At the DFT (PBEsol) level, a neutral Li interstitial in GeSi7 [P-43m] (32-atom cell) shows a largest host-atom relaxation distance of 0.085 Å.
According to DFT (LDA), In substituting for Si (3-fold site) in Si2CGe [Pmn21] (12.5% In) has a near-Fermi-level density of states (DOS, window half-width ≈ 0.4 eV) of 0.094 states/eV per atom.
According to DFT (PBE), a 2D sheet of ordered W0.5Mo0.5S2 [No. 12] (2 layers) has a valence band maximum below the vacuum level of 5.25 eV.
According to hybrid DFT (HSE06), the (100) surface of K4NaCl5 [C2/m] (12.8 Å film) has a conduction band minimum below the vacuum level of 1.07 eV.